Computed values

r2SCAN with HSE06 band edges gives a substitutional nitrogen impurity at the selenium site (N_Se) in SrCuSbOSe2 (P2_1/m, monoclinic) (site 2e at 0.58 0.25 0.71, in the growth that favours it most) a defect formation energy at mid-gap of 2.16 eV.

r2SCAN with HSE06 band edges gives a tin-on-barium antisite defect (Sn_Ba) in cubic barium metastannate (Pm-3m, cubic) (in the growth that favours it most) (remark: further charges may be stable) a defect formation energy at mid-gap of 0.74 eV.